Simulation summary

According to PBEsol, Si: silicon with 2 Si added, structure d065af has an energy relative to the initial configuration of -0.25 eV.